Task: estimate the r2SCAN result for V5As3 (space group Pnma, no. 62).
Answer: average net Bader charge per V atom 0.87 e and average net Bader charge per As atom -1.45 e

Q: What does r2SCAN give for Pr2Fe17N3 (space group R-3m)?
A: The average net Bader charge per Pr atom is 1.62 e, the average net Bader charge per Fe atom is 0.08 e and the average net Bader charge per N atom is -1.51 e.

Task: estimate the r2SCAN result for Hf2Cr3Co (space group C2/m).
Answer: average net Bader charge per Hf atom 1.19 e, average net Bader charge per Cr atom -0.36 e and average net Bader charge per Co atom -1.31 e

Q: What does r2SCAN give for Sc2FeB6 (space group Pbam, no. 55)?
A: The average net Bader charge per Sc atom is 1.66 e, the average net Bader charge per Fe atom is 0.37 e and the average net Bader charge per B atom is -0.61 e.

Q: What does r2SCAN+rVV10 give for RaRe2O8 (space group P-3m1, no. 164)?
A: The average net Bader charge per Ra atom is 1.79 e, the average net Bader charge per Re atom is 2.94 e and the average net Bader charge per O atom is -0.96 e.

Q: What does r2SCAN give for KPb2OsO6 (space group P21/c)?
A: The average net Bader charge per K atom is 0.85 e, the average net Bader charge per Pb atom is 1.48 e, the average net Bader charge per Os atom is 2.67 e and the average net Bader charge per O atom is -1.08 e.

Task: estimate the r2SCAN result for La2TaIr4Ge3 (space group P-4m2, no. 115).
Answer: average net Bader charge per La atom 1.59 e, average net Bader charge per Ta atom 1.29 e, average net Bader charge per Ir atom -1.24 e and average net Bader charge per Ge atom 0.16 e

Q: What does r2SCAN give for NaPbBrF2 (space group P4mm, no. 99)?
A: The average net Bader charge per Na atom is 0.90 e, the average net Bader charge per Pb atom is 1.48 e, the average net Bader charge per Br atom is -0.73 e and the average net Bader charge per F atom is -0.82 e.

Q: What does r2SCAN give for BaSr2Ga (space group Cmcm)?
A: The average net Bader charge per Ba atom is 0.87 e, the average net Bader charge per Sr atom is 0.91 e and the average net Bader charge per Ga atom is -2.69 e.

Q: What does r2SCAN+rVV10 give for Y3SeBr7 (space group P3m1, no. 156)?
A: The average net Bader charge per Y atom is 2.05 e, the average net Bader charge per Se atom is -1.20 e and the average net Bader charge per Br atom is -0.71 e.

Task: estimate the r2SCAN+rVV10 result for AgTe (space group C2/m, no. 12).
Answer: average net Bader charge per Ag atom 0.13 e and average net Bader charge per Te atom -0.13 e

Q: What does r2SCAN+rVV10 give for CuHgSeBr (space group Pmma, no. 51)?
A: The average net Bader charge per Cu atom is 0.48 e, the average net Bader charge per Hg atom is 0.46 e, the average net Bader charge per Se atom is -0.38 e and the average net Bader charge per Br atom is -0.56 e.

Q: What does r2SCAN+rVV10 give for Tl3PaPu2S6 (space group C2/m, no. 12)?
A: The average net Bader charge per Tl atom is 0.58 e, the average net Bader charge per Pa atom is 2.16 e, the average net Bader charge per Pu atom is 1.69 e and the average net Bader charge per S atom is -1.22 e.

Task: estimate the r2SCAN result for CrPt12Ga3 (space group P4/mmm).
Answer: average net Bader charge per Cr atom 1.21 e, average net Bader charge per Pt atom -0.35 e and average net Bader charge per Ga atom 0.99 e

Task: estimate the r2SCAN result for TiMnCo2Ir2Ga2 (space group P-4m2, no. 115).
Answer: average net Bader charge per Ti atom 1.51 e, average net Bader charge per Mn atom 0.77 e, average net Bader charge per Co atom -0.10 e, average net Bader charge per Ir atom -1.52 e and average net Bader charge per Ga atom 0.48 e

Q: What does r2SCAN give for SrLaPd2 (space group P2_1/m, no. 11)?
A: The average net Bader charge per Sr atom is 1.30 e, the average net Bader charge per La atom is 1.40 e and the average net Bader charge per Pd atom is -1.35 e.

Q: What does r2SCAN give for Mo3CrRh4 (space group I4/mmm)?
A: The average net Bader charge per Mo atom is 0.67 e, the average net Bader charge per Cr atom is 0.79 e and the average net Bader charge per Rh atom is -0.70 e.

Task: estimate the r2SCAN+rVV10 result for Na3BiPu2Te6 (space group C2/m).
Answer: average net Bader charge per Na atom 0.85 e, average net Bader charge per Bi atom 0.91 e, average net Bader charge per Pu atom 1.62 e and average net Bader charge per Te atom -1.12 e

Q: What does r2SCAN give for WCo (space group P6_3/mmc, no. 194)?
A: The average net Bader charge per W atom is 0.36 e and the average net Bader charge per Co atom is -0.36 e.

Q: What does r2SCAN give for Hf2V4Cu3C3 (space group C2/c, no. 15)?
A: The average net Bader charge per Hf atom is 1.72 e, the average net Bader charge per V atom is 1.20 e, the average net Bader charge per Cu atom is -0.85 e and the average net Bader charge per C atom is -1.89 e.

Q: What does r2SCAN+U give for TlCuPdF5 (space group Imma, no. 74)?
A: The average net Bader charge per Tl atom is 0.92 e, the average net Bader charge per Cu atom is 1.47 e, the average net Bader charge per Pd atom is 1.10 e and the average net Bader charge per F atom is -0.70 e.

Task: estimate the r2SCAN result for K2AgGaF6 (space group Fm-3m, no. 225).
Answer: average net Bader charge per K atom 0.91 e, average net Bader charge per Ag atom 0.80 e, average net Bader charge per Ga atom 2.18 e and average net Bader charge per F atom -0.80 e

Q: What does r2SCAN give for YZr2Co3 (space group P4/mmm)?
A: The average net Bader charge per Y atom is 1.44 e, the average net Bader charge per Zr atom is 1.36 e and the average net Bader charge per Co atom is -1.39 e.

Task: estimate the r2SCAN result for BaLaCu10 (space group Pmmm, no. 47).
Answer: average net Bader charge per Ba atom 1.16 e, average net Bader charge per La atom 1.49 e and average net Bader charge per Cu atom -0.26 e